Relaxed structures from a DFT study of interstitial H in amorphous In-Sn-Zn oxide (In:Sn:Zn = 4:1:1)

They can include metastable forms and reference structures, such as a clean host or a free molecule. Learned potentials proposed many of the starting structures, and made any amorphous part.

A periodic cell (HIn40O90Sn10Zn10, charge +1), relaxed in r2SCAN:
151
Lattice="12.5152 0 0 0 12.5152 0 0 0 12.5152" pbc="T T T"
In 3.359 3.267 -0.001
O 6.756 7.406 0.204
Sn 6.802 9.482 0.174
Zn 4.852 6.531 0.348
O 10.397 3.234 0.478
Sn 9.509 11.286 0.565
O 7.701 2.086 0.739
O 1.664 7.527 0.733
O 5.185 2.667 0.762
O 4.894 9.572 0.788
In 6.188 0.606 0.875
In 12.391 2.76 0.9
In 10.553 8.513 0.952
In 3.294 10.938 0.991
O 10.475 0.444 1.126
O 3.61 5.199 1.079
O 7.443 11.328 1.123
Zn 9.492 4.882 1.232
In 1.513 5.455 1.188
O 1.841 3.283 1.536
O 7.536 4.957 1.508
O 1.264 11.271 1.616
O 4.388 0.017 1.695
O 9.374 6.945 1.725
Sn 7.369 6.836 2.233
In 6.493 3.33 2.261
O 7.09 8.883 2.328
O 9.818 10.148 2.342
O 5.277 6.847 2.414
O 11.837 8.13 2.616
O 10.719 4.701 2.803
In 1.412 8.213 2.791
O 2.963 9.637 2.756
O 12.24 2.154 2.918
In 4.955 8.959 2.922
In 10.872 0.539 3.151
O 6.382 1.403 3.157
O 1.906 6.185 3.196
In 4.071 5.279 3.279
In 7.77 10.677 3.267
In 1.805 2.435 3.526
In 10.561 6.596 3.617
O 8.898 12.409 3.555
In 4.626 0.336 3.732
O 3.726 3.178 3.731
In 1.61 11.247 3.668
O 5.594 10.929 3.845
O 2.527 0.53 4.029
O 6.041 4.375 3.976
O 8.097 6.497 4.131
In 11.156 9.768 4.133
O 12.055 11.677 4.151
In 7.979 1.483 4.42
In 11.346 3.618 4.489
O 0.835 9.428 4.505
O 10.227 8.164 4.913
O 4.691 8.307 4.89
O 0.977 3.738 4.96
O 10.757 1.466 5.086
O 8.864 3.275 5.077
Zn 1.253 5.754 5.074
O 11.741 5.738 5.185
O 7.669 9.837 5.183
O 3.859 5.393 5.402
In 7.476 4.886 5.46
O 4.756 1.097 5.709
In 4.487 3.353 5.712
In 8.343 7.954 5.684
O 3.182 11.016 5.829
In 5.255 10.107 5.884
O 2.113 7.34 6.109
O 8.139 0.706 6.34
O 10.409 10.607 6.273
In 11.855 12.255 6.295
O 0.908 1.073 6.38
In 1.894 9.466 6.364
Sn 4.357 7.017 6.473
In 2.876 0.497 6.617
O 6.387 3.432 6.62
O 6.426 6.503 6.597
Sn 9.733 2.081 6.752
O 11.175 3.538 6.773
In 8.375 11.029 6.842
Zn 6.167 0.607 6.941
O 9.01 6.091 6.862
In 0.802 3.09 7.027
O 2.972 2.713 7.09
O 6.302 11.25 7.18
In 11.133 5.717 7.267
O 0.471 10.75 7.364
O 4.757 8.739 7.459
Zn 11.359 9.436 7.611
O 12.007 7.629 7.717
O 8.125 8.712 7.737
O 10.729 0.674 7.799
O 0.75 5.155 7.765
Sn 1.462 7.018 8.076
O 8.669 2.812 8.203
O 3.433 6.357 8.216
Sn 7.631 6.762 8.282
O 2.057 8.913 8.435
Sn 6.681 3.195 8.62
O 5.964 1.258 8.725
O 2.81 0.343 8.8
O 8.465 11.535 8.944
O 4.871 3.89 8.979
In 3.121 2.725 9.207
O 0.935 2.824 9.203
O 7.641 4.948 9.24
In 1.635 10.887 9.233
O 10.585 10.005 9.396
O 11.039 5.068 9.47
In 4.95 8.911 9.53
O 6.041 7.057 9.552
In 10.418 12.248 9.646
O 3.805 10.6 9.717
In 8.555 9.472 9.818
In 9.473 3.664 9.952
In 4.364 5.652 9.963
O 8.779 7.34 9.973
In 7.308 0.355 10.094
O 1.112 6.722 10.087
O 12.51 12.086 10.13
In 0.587 4.681 10.199
Zn 12.514 1.576 10.297
O 10.533 1.905 10.502
O 7.513 2.534 10.488
Sn 3.985 12.446 10.484
O 2.732 4.396 10.747
Zn 10.448 6.454 10.747
O 6.614 9.674 10.668
Zn 11.642 9.363 10.833
O 3.751 1.856 10.973
O 1.068 9.696 11.002
O 3.858 7.555 11.123
In 7.441 6.125 11.197
Sn 1.921 7.978 11.357
O 5.779 12.384 11.413
O 9.009 12.358 11.392
O 5.67 5.06 11.613
O 9.227 5.086 11.636
O 11.404 7.703 11.765
O 2.604 11.803 11.771
Zn 6.496 3.269 11.923
O 0.584 1.39 12.129
H 10.588 3.793 12.224
O 8.831 9.484 12.226
Zn 9.412 1.64 12.327
O 0.176 4.646 12.305
In 0.479 11.836 12.294
O 11.3 10.513 12.462

A periodic cell (HIn40O90Sn10Zn10, charge +1), relaxed in HSE06:
151
Lattice="12.5152 0 0 0 12.5152 0 0 0 12.5152" pbc="T T T"
O 6.779 7.398 0.22
Sn 6.818 9.467 0.194
Zn 4.882 6.512 0.367
O 10.416 3.245 0.472
Sn 9.505 11.286 0.559
O 7.687 2.08 0.733
O 5.188 2.664 0.745
O 1.67 7.514 0.707
O 4.918 9.571 0.806
In 6.194 0.598 0.861
In 12.407 2.761 0.894
In 10.533 8.511 0.961
In 3.319 10.927 1.008
O 3.63 5.189 1.102
O 7.446 11.323 1.121
O 10.421 0.443 1.151
Zn 9.482 4.869 1.249
In 1.547 5.451 1.185
O 1.856 3.269 1.524
O 7.534 4.953 1.54
O 1.275 11.219 1.591
O 4.425 12.507 1.706
O 9.376 6.941 1.753
In 6.476 3.323 2.253
Sn 7.376 6.832 2.255
O 7.096 8.879 2.336
O 9.823 10.151 2.339
O 5.29 6.853 2.431
O 11.844 8.132 2.601
O 10.696 4.692 2.837
In 1.415 8.222 2.758
O 2.976 9.621 2.754
O 12.249 2.148 2.903
In 4.968 8.958 2.942
In 10.855 0.552 3.156
O 6.373 1.416 3.173
O 1.904 6.2 3.181
In 4.085 5.288 3.298
In 7.778 10.672 3.27
In 1.808 2.43 3.517
In 10.59 6.594 3.613
In 1.578 11.258 3.63
O 8.887 12.411 3.571
In 4.635 0.314 3.741
O 3.698 3.207 3.762
O 5.603 10.918 3.869
O 2.528 0.513 3.976
O 6.033 4.375 3.955
In 11.156 9.772 4.117
O 12.036 11.686 4.146
O 8.071 6.511 4.154
In 7.974 1.486 4.418
In 11.365 3.617 4.494
O 0.838 9.449 4.475
O 10.248 8.164 4.889
O 4.698 8.317 4.913
O 0.978 3.72 4.961
O 10.75 1.496 5.071
O 8.821 3.27 5.096
Zn 1.256 5.755 5.063
O 11.75 5.734 5.184
O 7.726 9.837 5.175
O 3.877 5.41 5.41
In 7.444 4.89 5.451
O 4.722 1.094 5.71
In 4.455 3.356 5.728
In 8.383 7.961 5.69
In 5.231 10.107 5.908
O 3.182 11.015 5.871
O 2.114 7.349 6.109
O 8.144 0.72 6.332
In 1.875 9.468 6.341
O 10.412 10.615 6.275
In 11.853 12.258 6.297
O 0.911 1.068 6.389
Sn 4.367 7.025 6.488
In 2.869 0.488 6.643
O 6.347 3.455 6.625
O 6.416 6.484 6.616
Sn 9.726 2.095 6.74
O 11.179 3.537 6.765
In 8.381 11.052 6.822
Zn 6.163 0.618 6.928
O 9.018 6.113 6.87
In 0.802 3.089 7.033
O 2.965 2.709 7.12
O 6.317 11.26 7.137
In 11.139 5.716 7.263
O 0.467 10.751 7.351
O 4.777 8.731 7.483
Zn 11.359 9.438 7.622
O 12.012 7.621 7.707
O 8.117 8.701 7.735
O 10.71 0.677 7.782
O 0.752 5.158 7.755
Sn 1.463 7.019 8.062
O 8.673 2.849 8.181
O 3.432 6.358 8.213
Sn 7.625 6.762 8.274
O 2.042 8.915 8.401
Sn 6.686 3.207 8.61
O 6.001 1.276 8.707
O 2.811 0.305 8.806
O 8.457 11.538 8.935
O 4.88 3.877 9.023
In 3.118 2.742 9.225
O 0.936 2.838 9.218
O 7.634 4.956 9.229
In 1.635 10.869 9.215
O 10.567 10.004 9.404
O 11.046 5.064 9.476
In 4.96 8.912 9.548
O 6.043 7.058 9.552
In 10.411 12.245 9.634
O 3.801 10.585 9.745
In 8.54 9.473 9.796
In 9.472 3.668 9.939
In 4.373 5.659 9.957
O 8.763 7.347 9.966
In 7.314 0.371 10.085
O 1.12 6.722 10.073
O 12.507 12.072 10.115
In 0.592 4.691 10.204
Zn 12.502 1.568 10.296
O 10.518 1.907 10.484
O 7.524 2.542 10.471
Sn 3.963 12.432 10.498
Zn 10.429 6.455 10.743
O 6.626 9.656 10.69
O 2.747 4.406 10.756
Zn 11.628 9.372 10.852
O 3.687 1.834 10.977
O 1.069 9.676 10.977
O 3.849 7.56 11.104
In 7.44 6.139 11.185
Sn 1.925 7.972 11.341
O 5.77 12.42 11.385
O 9.012 12.352 11.383
O 5.683 5.073 11.611
O 9.209 5.077 11.625
O 11.366 7.71 11.775
O 2.616 11.784 11.799
Zn 6.517 3.276 11.917
O 0.526 1.357 12.139
H 10.583 3.802 12.218
O 8.835 9.485 12.248
Zn 9.419 1.64 12.329
O 0.217 4.641 12.311
In 0.495 11.814 12.28
In 3.373 3.272 12.51
O 11.299 10.533 12.467

A periodic cell (HIn40O90Sn10Zn10, charge +1), relaxed in r2SCAN:
151
Lattice="12.5152 0 0 0 12.5152 0 0 0 12.5152" pbc="T T T"
Zn 9.426 1.732 0.015
In 3.261 3.373 0.052
O 6.794 7.404 0.22
Sn 6.813 9.471 0.193
Zn 4.767 6.538 0.383
Sn 9.507 11.283 0.558
O 7.587 2.068 0.715
O 5.091 2.723 0.804
In 12.191 2.879 0.848
O 1.534 7.471 0.837
O 4.896 9.554 0.798
In 6.119 0.595 0.908
In 10.623 8.518 0.943
In 3.253 10.887 0.941
Zn 9.553 4.886 0.979
O 10.578 0.36 1.121
O 10.184 3.121 1.137
O 3.441 5.277 1.13
O 7.444 11.327 1.128
O 1.73 3.291 1.515
O 7.594 4.965 1.513
In 1.213 5.437 1.497
O 1.245 11.269 1.601
O 9.492 6.85 1.735
O 4.341 12.463 1.712
In 6.505 3.349 2.222
Sn 7.412 6.827 2.229
O 7.129 8.874 2.325
O 5.303 6.846 2.397
O 9.821 10.143 2.36
O 11.841 5.028 2.538
O 11.893 8.242 2.637
O 2.991 9.678 2.778
O 12.303 2.052 2.874
In 1.474 8.234 2.897
In 4.985 8.961 2.934
O 6.294 1.403 3.13
In 10.829 0.579 3.169
In 4.075 5.303 3.24
In 7.819 10.677 3.266
In 1.86 2.396 3.425
O 2.007 6.267 3.389
In 10.732 6.571 3.516
In 1.556 11.294 3.634
O 8.87 12.484 3.55
O 3.721 3.221 3.711
In 4.619 0.238 3.757
O 5.667 10.902 3.873
O 6.052 4.362 3.987
O 2.542 0.519 4.051
O 8.09 6.539 4.139
In 11.525 3.586 4.163
In 11.175 9.779 4.169
O 12.019 11.721 4.184
In 7.838 1.491 4.43
O 0.876 9.511 4.571
O 1.019 3.727 4.894
O 4.808 8.301 4.91
O 10.428 8.065 4.954
O 10.871 1.63 5.115
O 8.787 3.223 5.099
O 10.931 5.278 5.142
O 7.816 9.838 5.175
Zn 1.75 5.609 5.279
O 3.823 5.398 5.422
In 7.508 4.922 5.463
O 4.814 1.105 5.699
In 4.558 3.348 5.651
In 8.509 7.964 5.678
In 5.328 10.081 5.923
O 3.312 11.068 5.91
O 2.26 7.495 6.132
O 8.143 0.681 6.325
O 10.459 10.607 6.28
In 11.898 12.285 6.331
O 0.971 1.073 6.423
In 1.972 9.577 6.425
Sn 4.379 7.045 6.506
O 6.407 3.453 6.628
In 2.948 0.521 6.675
Sn 9.673 2.072 6.706
O 6.372 6.449 6.65
In 0.931 3.111 6.935
O 8.959 6.153 6.908
In 8.427 11.024 6.879
Zn 6.178 0.59 6.984
O 3.052 2.75 7.084
O 11.239 3.436 7.222
O 0.796 5.31 7.167
In 11.093 5.793 7.176
O 6.363 11.241 7.194
O 0.509 10.806 7.438
O 4.782 8.75 7.517
Zn 11.41 9.485 7.649
O 12.011 7.652 7.671
O 8.131 8.752 7.73
O 10.676 0.662 7.78
Sn 1.469 7.058 8.033
O 8.698 2.834 8.223
H 11.295 3.402 8.191
O 3.401 6.324 8.215
Sn 7.571 6.818 8.292
O 2.057 8.935 8.477
Sn 6.693 3.232 8.62
O 5.989 1.286 8.742
O 2.822 0.464 8.848
O 4.89 3.914 9.045
O 8.466 11.571 8.994
O 0.919 2.946 9.134
In 3.138 2.766 9.231
O 7.624 4.991 9.246
O 11.077 5.085 9.385
O 10.585 10.044 9.402
In 1.642 10.876 9.354
O 5.996 7.094 9.595
In 4.883 8.941 9.6
O 3.811 10.687 9.7
In 10.411 12.314 9.684
In 8.544 9.501 9.829
In 9.455 3.677 10.037
In 4.322 5.685 9.991
O 1.062 6.666 10.005
O 8.752 7.374 9.973
In 7.315 0.407 10.151
O 12.503 12.129 10.178
Zn 0.058 1.628 10.277
In 0.551 4.664 10.337
Sn 3.96 0.006 10.526
O 7.487 2.593 10.505
O 10.591 1.984 10.554
O 2.698 4.417 10.743
Zn 10.453 6.495 10.662
O 6.597 9.686 10.695
Zn 11.655 9.414 10.829
O 3.749 1.927 11.034
O 1.082 9.625 11.046
In 7.394 6.13 11.19
O 3.744 7.544 11.167
Sn 1.764 7.837 11.445
O 5.757 12.414 11.43
O 9.027 12.455 11.44
O 9.232 5.141 11.57
O 5.608 5.097 11.658
O 11.448 7.705 11.722
O 2.535 11.823 11.748
Zn 6.327 3.233 11.879
O 0.563 1.511 12.133
O 8.85 9.482 12.226
O 0.079 4.714 12.316
In 0.392 11.97 12.373
O 11.305 10.502 12.467

A periodic cell (HIn40O90Sn10Zn10, charge +1), relaxed in HSE06:
151
Lattice="12.5152 0 0 0 12.5152 0 0 0 12.5152" pbc="T T T"
Zn 9.409 1.722 0.048
In 3.27 3.378 0.049
O 6.826 7.398 0.236
Sn 6.829 9.458 0.211
Zn 4.795 6.511 0.403
Sn 9.504 11.284 0.555
O 7.569 2.071 0.73
O 5.095 2.728 0.781
O 1.551 7.453 0.803
O 4.922 9.559 0.816
In 6.128 0.59 0.894
In 12.21 2.88 0.856
Zn 9.497 4.88 0.954
In 10.586 8.514 0.956
In 3.285 10.885 0.972
O 10.209 3.149 1.074
O 7.447 11.322 1.128
O 10.494 0.369 1.171
O 3.459 5.26 1.153
O 1.75 3.268 1.51
In 1.247 5.427 1.492
O 7.574 4.958 1.553
O 1.262 11.236 1.588
O 4.382 12.452 1.725
O 9.492 6.833 1.777
In 6.467 3.344 2.23
Sn 7.412 6.823 2.253
O 7.134 8.87 2.334
O 5.307 6.853 2.408
O 9.826 10.137 2.357
O 11.903 5.022 2.556
O 11.907 8.245 2.611
O 3.006 9.66 2.774
O 12.304 2.054 2.877
In 1.48 8.242 2.856
In 4.999 8.959 2.954
In 10.82 0.587 3.189
O 6.294 1.414 3.153
In 4.08 5.316 3.26
In 7.824 10.675 3.267
In 1.868 2.389 3.42
O 2.018 6.288 3.378
In 10.796 6.566 3.498
In 1.531 11.301 3.61
O 8.868 12.475 3.58
O 3.701 3.241 3.736
In 4.632 0.229 3.767
O 5.669 10.893 3.897
O 2.547 0.502 4.001
O 6.027 4.365 3.978
In 11.567 3.592 4.173
O 8.022 6.556 4.169
In 11.172 9.781 4.155
O 12.007 11.725 4.19
In 7.85 1.493 4.428
O 0.878 9.522 4.538
O 1.038 3.708 4.911
O 10.439 8.059 4.911
O 4.802 8.314 4.933
O 10.85 1.673 5.099
O 8.739 3.227 5.124
O 10.943 5.279 5.128
O 7.883 9.842 5.159
Zn 1.762 5.611 5.275
O 3.827 5.413 5.432
In 7.465 4.927 5.459
O 4.781 1.098 5.707
In 4.529 3.348 5.666
In 8.539 7.968 5.666
In 5.287 10.088 5.947
O 3.292 11.064 5.947
O 2.258 7.498 6.14
O 8.149 0.696 6.32
O 10.466 10.602 6.283
In 11.9 12.277 6.34
O 0.971 1.069 6.428
In 1.944 9.57 6.402
Sn 4.376 7.054 6.521
O 6.364 3.478 6.637
In 2.939 0.515 6.697
Sn 9.668 2.085 6.702
O 6.35 6.436 6.67
O 8.963 6.173 6.901
In 8.435 11.04 6.855
Zn 6.182 0.598 6.974
In 0.935 3.106 6.952
O 3.045 2.747 7.109
O 6.379 11.246 7.147
O 11.249 3.432 7.22
O 0.795 5.31 7.166
In 11.093 5.791 7.162
O 0.507 10.801 7.426
O 4.782 8.748 7.537
O 12.01 7.638 7.661
O 8.123 8.746 7.717
Zn 11.402 9.48 7.663
O 10.656 0.653 7.752
Sn 1.465 7.053 8.026
O 8.702 2.877 8.201
H 11.288 3.432 8.187
O 3.397 6.328 8.215
Sn 7.567 6.824 8.273
O 2.03 8.931 8.448
Sn 6.701 3.248 8.614
O 6.039 1.305 8.725
O 2.846 0.446 8.85
O 8.463 11.575 8.985
O 4.9 3.892 9.091
In 3.142 2.765 9.247
O 0.933 2.953 9.152
O 7.609 5.007 9.226
In 1.637 10.85 9.334
O 11.083 5.074 9.389
O 10.572 10.044 9.413
O 5.997 7.1 9.585
In 4.896 8.946 9.613
O 3.795 10.67 9.727
In 10.413 12.316 9.671
In 8.531 9.509 9.8
In 9.458 3.67 10.029
In 4.332 5.686 9.979
O 1.068 6.671 10.004
O 8.736 7.389 9.953
In 7.329 0.424 10.144
O 0.001 12.111 10.156
Zn 0.05 1.62 10.282
In 0.567 4.673 10.338
O 10.587 1.966 10.48
O 7.505 2.604 10.497
Sn 3.939 12.506 10.541
Zn 10.428 6.495 10.648
O 2.717 4.428 10.748
O 6.609 9.671 10.715
Zn 11.636 9.414 10.858
O 3.669 1.898 11.046
O 1.075 9.604 11.025
O 3.751 7.552 11.144
In 7.384 6.163 11.159
Sn 1.792 7.84 11.425
O 5.751 12.454 11.402
O 9.03 12.452 11.435
O 9.194 5.141 11.544
O 5.623 5.118 11.652
O 11.383 7.711 11.738
O 2.557 11.795 11.783
Zn 6.36 3.258 11.883
O 0.494 1.466 12.151
O 8.852 9.487 12.249
O 0.137 4.69 12.316
In 0.427 11.934 12.351
O 11.305 10.534 12.475

A periodic cell (HIn40O90Sn10Zn10, charge -1), relaxed in r2SCAN:
151
Lattice="12.5152 0 0 0 12.5152 0 0 0 12.5152" pbc="T T T"
In 3.372 3.381 0.137
O 6.775 7.478 0.175
Sn 6.765 9.546 0.183
Zn 4.758 6.554 0.374
Sn 9.482 11.303 0.6
O 7.701 2.102 0.662
O 4.852 9.641 0.797
In 6.142 0.719 0.932
O 5.237 2.835 0.913
In 12.224 2.924 0.897
O 1.533 7.472 0.896
Zn 9.557 4.908 0.959
In 10.621 8.548 0.974
In 3.206 10.975 1.009
O 10.649 0.344 1.12
O 10.218 3.156 1.074
O 3.429 5.301 1.142
O 7.425 11.375 1.128
O 7.561 5.037 1.363
In 1.214 5.441 1.548
O 1.76 3.293 1.558
O 4.321 0.056 1.671
O 9.477 6.885 1.7
O 1.209 11.362 1.697
Sn 7.376 6.874 2.153
O 7.096 8.929 2.3
In 6.89 3.34 2.406
O 5.27 6.914 2.354
O 9.802 10.134 2.354
O 11.818 5.065 2.561
O 11.893 8.274 2.678
O 2.943 9.695 2.788
O 12.269 2.094 2.925
In 4.953 9.006 2.913
In 1.462 8.228 2.981
O 6.456 1.322 3.077
In 10.857 0.591 3.183
In 4.093 5.277 3.219
In 7.748 10.728 3.274
O 2.009 6.263 3.432
In 1.802 2.417 3.502
In 10.664 6.61 3.513
O 8.933 12.416 3.548
In 4.657 0.443 3.718
In 1.596 11.293 3.744
O 3.668 3.211 3.8
O 5.599 10.975 3.841
O 5.932 4.487 3.911
O 2.552 0.541 3.999
O 8.488 3.497 4.002
O 8.062 6.601 4.049
In 11.405 3.645 4.211
In 11.158 9.803 4.191
O 12.011 11.751 4.275
In 8.099 1.486 4.535
O 0.866 9.524 4.66
O 0.937 3.738 4.934
O 10.309 8.127 4.911
O 4.721 8.392 4.893
O 10.485 1.839 4.99
O 10.853 5.369 5.146
O 7.767 9.861 5.176
In 7.499 4.941 5.279
Zn 1.758 5.559 5.319
O 3.813 5.446 5.445
O 4.684 1.153 5.736
H 6.824 1.97 5.698
In 4.519 3.395 5.723
In 8.396 7.957 5.658
In 5.287 10.187 5.882
O 3.226 11.1 5.912
O 2.246 7.5 6.176
O 0.937 1.035 6.368
O 10.523 10.529 6.372
O 8.624 0.522 6.481
O 6.444 6.718 6.533
Sn 4.392 7.105 6.484
In 2.035 9.548 6.535
In 12.007 12.088 6.455
In 2.934 0.559 6.731
O 6.329 3.886 6.699
Zn 6.378 0.722 6.766
O 8.952 6.166 6.898
In 8.439 10.952 6.924
Sn 9.98 1.94 6.986
In 0.829 3.086 7.004
O 2.973 2.795 7.141
O 11.27 3.448 7.091
O 6.375 11.378 7.083
O 0.84 5.287 7.212
In 11.085 5.645 7.224
O 4.695 8.859 7.482
O 0.564 10.696 7.594
O 12.011 7.56 7.713
Zn 11.381 9.348 7.712
O 8.158 8.81 7.76
O 11.055 0.62 8.007
O 8.728 2.943 8.114
Sn 1.481 7.016 8.074
O 3.458 6.352 8.22
Sn 7.584 6.841 8.266
O 6.153 1.338 8.578
Sn 6.717 3.297 8.598
O 2.108 8.864 8.607
O 2.868 0.501 8.901
O 8.479 11.552 9.04
O 4.889 3.858 9.103
O 0.929 2.906 9.206
O 7.628 5.038 9.245
In 3.118 2.754 9.296
O 11.098 5.119 9.432
O 5.984 7.115 9.537
O 10.589 9.979 9.455
In 1.653 10.818 9.504
In 4.827 8.923 9.582
O 3.806 10.696 9.759
In 10.428 12.187 9.785
In 8.513 9.504 9.887
In 9.508 3.712 9.967
In 4.335 5.659 9.991
O 1.081 6.623 10.05
O 8.748 7.39 9.973
In 7.335 0.48 10.116
Zn 12.503 1.597 10.272
O 12.506 12.073 10.293
In 0.557 4.623 10.376
O 7.512 2.653 10.476
Sn 3.949 0.01 10.605
O 10.53 1.967 10.555
Zn 10.459 6.514 10.679
O 6.537 9.698 10.683
O 2.721 4.413 10.796
Zn 11.68 9.395 10.886
O 3.729 1.918 11.124
O 1.092 9.564 11.148
In 7.406 6.158 11.19
O 3.758 7.523 11.195
O 5.791 12.483 11.417
O 9.236 5.148 11.542
Sn 1.78 7.776 11.499
O 9.034 12.437 11.459
O 5.619 5.141 11.649
O 11.439 7.695 11.772
O 2.477 11.812 11.766
Zn 6.492 3.339 11.999
O 0.51 1.548 12.137
O 8.806 9.526 12.213
Zn 9.51 1.761 12.447
O 0.098 4.752 12.352
O 11.28 10.495 12.498
In 0.313 12.033 12.487

A periodic cell (HIn40O90Sn10Zn10, charge -1), relaxed in HSE06:
151
Lattice="12.5152 0 0 0 12.5152 0 0 0 12.5152" pbc="T T T"
In 3.377 3.384 0.134
O 6.813 7.473 0.195
Sn 6.787 9.532 0.207
Zn 4.781 6.537 0.387
Sn 9.476 11.312 0.597
O 7.688 2.106 0.661
O 4.88 9.631 0.816
In 6.145 0.719 0.927
O 5.234 2.828 0.886
In 12.236 2.922 0.914
Zn 9.503 4.906 0.937
O 1.552 7.456 0.859
O 10.243 3.191 1.03
In 10.576 8.551 0.985
In 3.244 10.957 1.025
O 7.429 11.368 1.13
O 10.54 0.371 1.177
O 3.439 5.288 1.154
O 7.543 5.037 1.401
In 1.245 5.432 1.537
O 1.775 3.271 1.553
O 4.354 0.025 1.681
O 1.223 11.297 1.66
O 9.481 6.87 1.752
Sn 7.377 6.869 2.181
O 7.106 8.924 2.312
In 6.853 3.332 2.41
O 5.272 6.925 2.359
O 9.806 10.138 2.35
O 11.892 5.056 2.588
O 11.908 8.283 2.643
O 2.962 9.68 2.788
O 12.27 2.09 2.937
In 1.468 8.24 2.93
In 4.968 9 2.939
O 6.43 1.317 3.066
In 10.818 0.617 3.211
In 4.075 5.297 3.231
In 7.755 10.722 3.282
O 2.018 6.288 3.419
In 1.81 2.405 3.495
In 10.746 6.602 3.497
O 8.912 12.41 3.604
In 4.663 0.401 3.728
In 1.55 11.303 3.693
O 3.635 3.243 3.824
O 2.548 0.514 3.939
O 5.892 4.5 3.878
O 5.61 10.952 3.871
O 8.399 3.484 4.023
O 7.993 6.619 4.087
In 11.467 3.65 4.24
In 11.152 9.81 4.168
O 11.987 11.76 4.268
In 8.06 1.485 4.547
O 0.867 9.542 4.618
O 10.347 8.117 4.869
O 4.728 8.394 4.921
O 10.474 1.887 4.985
O 0.968 3.718 4.955
O 10.876 5.372 5.139
O 7.848 9.852 5.166
In 7.416 4.949 5.259
Zn 1.771 5.564 5.318
O 3.819 5.457 5.46
O 4.627 1.144 5.728
H 6.744 1.931 5.656
In 4.478 3.386 5.735
In 8.46 7.958 5.657
In 5.258 10.179 5.915
O 3.231 11.088 5.972
O 2.251 7.506 6.182
O 0.94 1.027 6.383
O 10.531 10.528 6.37
O 8.636 0.551 6.479
Sn 4.395 7.107 6.505
In 2 9.543 6.497
In 12.005 12.085 6.455
O 6.425 6.672 6.564
O 6.302 3.848 6.681
In 2.921 0.545 6.758
Zn 6.341 0.72 6.771
O 8.981 6.218 6.912
In 8.451 10.977 6.9
Sn 9.983 1.957 6.981
In 0.838 3.084 7.026
O 6.394 11.373 7.042
O 11.289 3.448 7.089
O 2.966 2.792 7.171
O 0.845 5.291 7.217
In 11.093 5.646 7.221
O 4.734 8.838 7.513
O 0.563 10.696 7.574
O 12.019 7.556 7.707
Zn 11.377 9.349 7.724
O 8.145 8.819 7.754
O 11.039 0.617 7.986
O 8.742 2.98 8.095
Sn 1.482 7.018 8.068
O 3.454 6.356 8.225
Sn 7.585 6.857 8.253
O 6.188 1.353 8.575
Sn 6.729 3.308 8.583
O 2.092 8.867 8.567
O 2.901 0.5 8.906
O 8.48 11.561 9.029
O 4.905 3.846 9.125
O 0.938 2.916 9.232
O 7.616 5.054 9.216
In 3.126 2.758 9.313
O 11.103 5.117 9.442
O 5.992 7.122 9.54
O 10.582 9.985 9.466
In 1.655 10.788 9.473
In 4.856 8.935 9.599
O 3.796 10.686 9.776
In 10.434 12.189 9.776
In 8.505 9.52 9.866
In 9.508 3.714 9.961
In 4.35 5.659 9.979
O 1.092 6.635 10.049
O 8.733 7.412 9.96
In 7.351 0.497 10.112
Zn 12.491 1.602 10.29
O 0.013 12.062 10.262
In 0.571 4.641 10.376
O 10.516 1.963 10.525
O 7.527 2.665 10.458
Sn 3.938 0.004 10.613
Zn 10.431 6.518 10.668
O 6.553 9.694 10.711
O 2.743 4.426 10.793
Zn 11.659 9.395 10.917
O 3.658 1.899 11.138
O 1.086 9.547 11.118
In 7.392 6.192 11.158
O 3.772 7.535 11.179
O 5.784 0.011 11.39
O 9.04 12.426 11.443
O 9.193 5.154 11.519
Sn 1.815 7.786 11.478
O 5.633 5.16 11.641
O 11.371 7.706 11.792
O 2.507 11.787 11.792
Zn 6.511 3.35 11.994
O 0.438 1.499 12.167
O 8.815 9.532 12.232
O 0.151 4.724 12.351
In 0.366 11.987 12.445
Zn 9.51 1.76 12.465
O 11.28 10.537 12.502
